Compound  System  Functional  Remark  Result
cleavage of the Ge–O bond by aqueous F⁻ in the GeCl$_2$(OH)-OGeH$_3$ cluster model of GeO$_2$  1 M etchant, 3 more waters treated explicitly, associative channel  ωB97M-V/SMD//B3LYP-D4  this method missed its lab check  E$_{el}$(reactant complex) − E$_{el}$(separated reactants) -51.6 kJ/mol; electronic energy ΔE of the first TS (formation of the germanium-fluorine bond) with the isolated reactants as zero -46.3 kJ/mol; E$_{el}$(INT1, adduct) − E$_{el}$(separated reactants) -87.7 kJ/mol; electronic energy of the second transition state (formation of the Ge–O bond) with respect to the isolated reactants -68.6 kJ/mol; ΔE$_{el}$(separated reactants → adduct IM2) -80.9 kJ/mol; electronic energy of TS3 (3 H transfers) relative to the separated reactants -43.2 kJ/mol
aqueous-phase reaction Si(GeH$_3$)(SiH$_3$)(OH)-SiH$_3$ + OH⁻ (Si–Si cleavage, SiGe cluster model)  1 M etchant, 3 more waters treated explicitly, associative channel  ωB97M-V/SMD//B3LYP-D4  this method missed its lab check  E$_{el}$(reactant complex) − E$_{el}$(separated reactants) -80.2 kJ/mol; electronic energy ΔE of the first TS (formation of the silicon-oxygen bond) with the isolated reactants as zero -35.2 kJ/mol; E$_{el}$(INT1, adduct) − E$_{el}$(separated reactants) -71.5 kJ/mol; ΔE$_{el}$(TS2, Si–Si cleavage) vs. separated reactants -40.9 kJ/mol; ΔE$_{elec}$ of INT2 (bond broken, new group on the center) vs. separated reactants -62.9 kJ/mol; relative electronic energy of TS3 (H transfer, separated reactants set to zero) -51.2 kJ/mol
the aqueous cleavage of the Zn-O bond of Zn(OH)(H2O)2-OZn(OH)(H2O)2 (a cluster model of an oxide of In, Ga, Zn or Sn, such as IGZO or ITO) by HBr  3 further explicit waters, etchant at 1 mol/L, its parts already together, a path on which the metal first binds the new group  ωB97M-V/SMD//B3LYP-D4  this method missed its lab check; includes the metal's uptake of water; the metal may hold too few waters; forms with a further bridge, which can be much lower, were left out  E$_{el}$(reactant complex) − E$_{el}$(separated reactants) -139.2 kJ/mol; electronic energy of the first transition state relative to the separated reactants (Zn-Br forms and Zn-O breaks) -124.5 kJ/mol; electronic energy of the intermediate (bond intact, new non-water ligand on the metal) relative to separated reactants -163.0 kJ/mol; electronic energy of the second transition state relative to the separated reactants (Zn-O forms and Zn-O breaks) -120.8 kJ/mol; product complex (PC) electronic energy relative to infinitely separated reactants -145.3 kJ/mol
the aqueous cleavage of the Sn-O bond of Sn(OH)3-OGa(OH)2(H2O) (a cluster model of an oxide of In, Ga, Zn or Sn, such as IGZO or ITO) by HF with H3O⁺  3 further explicit waters, etchant at 1 mol/L, its parts already together, a path on which the metal first binds the new group  ωB97M-V/SMD//B3LYP-D4  this method missed its lab check; includes the metal's uptake of water; the metal may hold too few waters; forms with a further bridge, which can be much lower, were left out  E$_{el}$(reactant complex) − E$_{el}$(separated reactants) -170.2 kJ/mol; electronic energy ΔE of the first TS (formation of the tin-fluorine bond) with the isolated reactants as zero -148.9 kJ/mol; ΔE$_{elec}$ of Int1 (incoming non-aqua ligand coordinated to the metal, bond not yet cleaved) relative to infinitely separated reactants -203.8 kJ/mol; electronic energy of the second transition state (2 hydrogen transfers) with respect to the isolated reactants -148.2 kJ/mol; ΔE$_{el}$ of INT2 vs. separated reactants (scissile bond intact, new non-aqua ligand on the metal) -152.7 kJ/mol; electronic energy of TS3 (Sn-O bond cleavage) relative to the separated reactants -145.2 kJ/mol